When Sn₂InPd₂RhY₃ (Amm2, orthorhombic) is calculated with r²SCAN, the Im ε_inter at ħω = 0.5 eV is 23, the Im ε_inter at ħω = 0.75 eV is 14, the Im ε_inter at ħω = 1 eV is 17, the Im ε_inter at ħω = 1.25 eV is 23, the Im ε_inter at ħω = 1.5 eV is 19 and the Im ε_inter at ħω = 2 eV is 17.

We ran r²SCAN on AlGa₂Ni₅ (Cmmm, orthorhombic) and found that its Im ε_inter at ħω = 3 eV is 8.5 and its Im ε_inter at ħω = 5 eV is 10.